Calculations on the band of the rock of GeH3 bonded to Ge (2 modes per cell) at the reacting site after the step GeH4(g) → GeH3* + H* (at the two atoms of one dimer (bare Ge and bare Ge)) on bare Ge(001) slab with the (2×1) reconstruction (cell area 2.6 nm²) with GGA-PBEsol (remark: the product may have lower forms) yield a harmonic wavenumber (intensity-weighted mean) of 435 cm-1.
With HSE06 ΔSCF on r2SCAN+rVV10 geometries, we obtain for a C atom (bonded to 3 H and O) of intact adsorbed MeOH on (-111) face of monoclinic-phase HfO2 hydroxylated to 2.3 terminal and 2.3 bridging OH nm⁻² with 2.3 coadsorbed H2O nm⁻² (adsorbate coverage of 0.76 per nm²) (remark: its lab check passed, but had no case like this) a core-level C 1s binding energy (from the vacuum level of the adsorbate-free surface, calibrated to one measured line) of 292.08 eV.
Calculations on C on N's site next to Ti on Al's site in wurtzite AlN in P63mc (charge 0, atom: Ti with 1 C at 1.90 Å and 3 N at 1.96 Å, part of the defect) with HSE06 ΔSCF on r2SCAN geometries (remark: such values missed their lab check, which had only other elements) yield a core-level Ti 2p binding-energy shift (relative to Ti on Al's site at charge +1) of -1.64 eV.
Calculations on an O atom (bonded to 4 Hf at 2.12 to 2.21 Å; 2.6 Å from the defect's centre; 4.6 Å into the monoclinic HfO2(001) from the electrode's outer plane) at an O vacancy (2.0 Å into the monoclinic HfO2(001) from the electrode's outer plane) in a stack of (001)-oriented monoclinic HfO2 between (001)-oriented TaN electrodes with r2SCAN ΔSCF (remark: atoms' shifts narrowly missed their lab check; one small model of the interface; the stack has a lower, rebuilt form; atoms move off their sites; the shift's zero is unsure by a few tenths of an eV) yield a core-level O 1s binding-energy shift (relative to the mean line 3 to 5.5 Å from the metal in the monoclinic HfO2(001) without the defect) of 0.62 eV.
With PBE0-D3(BJ) on r2SCAN+rVV10 geometries, we obtain for the reaction Zn-O + HCl → Zn-Cl + H-O of one molecule with one Zn-O bond in non-crystalline ZnSnO3 (one reaction site selected for a low transition state, bond length 2.01 Å, 4 O on the attacked Zn, 2 Sn and 1 Zn on the leaving O, angles to that bond at O of 98° and 132°) (remark: a learned potential made the glass; the molecule falls apart with no barrier) a calculated gap of the cell at Γ (in the product) of 3.07 eV.
With DFT-LDA, we obtain for antipolar orthorhombic (Pbca) ZrO2 with Er on 6.25% of the cation sites and compensating vacancies on 1.56% of the O sites (clamped to the polar phase's (111) plane at -2% biaxial strain, in its own lowest orientation, one quasi-random Zr30Er2O63 cell) (remark: not checked against measurements) a shortest edge of the pseudocubic cell of 4.968 Å, a middle edge of the pseudocubic cell of 5.025 Å and a longest edge of the pseudocubic cell of 5.178 Å.
Calculations on gaseous MoSF2 (name: difluorosulfidomolybdenum) with G0W0@ωB97X-D3(BJ)//ωB97X-D3(BJ) (remark: not checked against measurements) yield a binding energy of occupied level 1 (counted from the highest, with levels of like energy grouped) of 9.5 eV, a binding energy of occupied level 2 (counted from the highest, with levels of like energy grouped) of 9.9 eV, a binding energy of occupied level 3 (counted from the highest, with levels of like energy grouped) of 11.1 eV, a binding energy of occupied level 4 (counted from the highest, with levels of like energy grouped) of 11.6 eV, a binding energy of occupied level 5 (counted from the highest, with levels of like energy grouped) of 11.7 eV and a binding energy of occupied level 6 (counted from the highest, with levels of like energy grouped) of 12.1 eV.
Calculations on the C54-TiSi2(111) surface step SiH3CH3(a) → SiH2CH3(a) + H(a) (Si-terminated, 1.7 C6H6/nm² preadsorbed) (surface cell area 1.82 nm²) with RPBE//rev-vdW-DF2 (remark: any barrier to entering the layer is left out) yield an energy of the transition state relative to the gas-phase reactant of 0.40 eV.
With r2SCAN+rVV10//rev-vdW-DF2, we obtain for the reaction Co(acac)2* → Co(acac)* + acac* on Si-terminated CoSi2(111) precovered with 2.7 acac per nm² (1.49 nm² cell, acac: acetylacetonate) (remark: the same calculation in rev-vdW-DF2 missed its lab check on clean surfaces' barriers; the barrier may be far too high, as the path may not begin at the reactant's lowest pose; the layer rearranges into a higher form than its reference, and a lower one may exist; the search may have missed a lower arrangement of the layer; may be bound too weakly, as this method favours another spin; it binds differently on the clean surface) an energy of the transition state less that on the clean surface, both relative to the gas of 2.36 eV.
With r2SCAN on HSE06 geometries, we obtain for the H_{i}–Ga_{Sn} center in rutile SnO2 (charge +1, spin 1/2, about C1 symmetry, nucleus: Sn with 6 O at 2.03 to 2.22 Å, 4.9 Å from the atom with the most spin) (remark: the isotropic part lacks core polarization) an isotropic ¹¹⁹Sn hyperfine coupling a of 18.4 MHz and an axial ¹¹⁹Sn hyperfine coupling b (A∥ = a + 2b) of -0.52 MHz.
Calculations on the band of the symmetric Si-C stretch of CH3 bonded to Si (mixed with the symmetric Si-O stretch of O bonded to two Si; one mode per cell) at the reacting site before the step O-SiMe3* + HfCl4 → O-HfCl3* + SiMe3Cl (earlier: SiMe3(NMe2) binds at O-H and loses NMe2 as HNMe2) on SiO2(101) (α-cristobalite, 4.9 single silanols/nm²) (cell area 1.6 nm²) with rev-vdW-DF2 (remark: such values missed their lab check in r2SCAN+rVV10; less sure, as it couples to atoms that were held) yield a harmonic wavenumber of 579 cm-1.
With GGA-PBEsol, we obtain for N at a vacancy of Os near Os on Al's site in Os2Al3 in I4/mmm (replacing one 2a Al atom) (remark: not checked against measurements; it's magnetic in only some functionals) a formation energy relative to that of interstitial N next to a vacancy of Al, vacancy on the 2a Al site of -0.95 eV.
With HSE06 on r2SCAN geometries, we obtain for an O atom (bonded to 2 In and 1 Ga; 3.64 Å from the defect) at an O vacancy (charge +2; the missing O was bonded to 1 In and 2 Ga; nearest metals Ga at 2.1 Å, Ga at 2.2 Å, In at 2.3 Å, Ga at 3.2 Å and In at 3.5 Å) in amorphous In-Ga oxide (In:Ga = 2:1) (remark: such values missed their lab check; a learned potential made the glass) a quadrupole coupling C_Q of ¹⁷O of -3.01 MHz.
Calculations on migration of the Rh interstitial in hexagonal TiB2 (titanium boride) in P6/mmm, hexagonal with r²SCAN yield a Bader charge of Rh (at the transition state) of -0.77 e, a magnetic moment of Rh (at the transition state) of 0 μB, a relaxation volume (at the transition state) of 24.0 Å³, a shortest Rh-B distance (at the transition state) of 1.95 Å and a shortest Rh-Ti distance (at the transition state) of 2.05 Å.
Calculations on the dissociation of adsorbed CH3OH into adsorbed CH2OH and H on O-precovered Mo(110) (8.0 O atoms per nm²) (surface cell area 1.12 nm²) with harmonic transition-state theory on optB88-vdW//rev-vdW-DF2 (remark: the same calculation in rev-vdW-DF2 missed its lab check on clean surfaces' barriers) yield a log10 of the forward rate constant in s⁻¹ (200 °C) of 0.3, a log10 of the forward rate constant in s⁻¹ (300 °C) of 2.4, a log10 of the forward rate constant in s⁻¹ (400 °C) of 3.8 and a log10 of the backward rate constant in s⁻¹ (300 °C, per site at unit coverages) of 3.1.
With GGA-PBEsol, we obtain for monoclinic (P21/c) HfO2 with Y on 6.25% of the cation sites and Mo on 3.12% of the cation sites (stress-free, one quasi-random Hf29Y2MoO64 cell) (remark: not checked against measurements) an energy relative to the polar Pca21 phase of -52.0 meV per formula unit.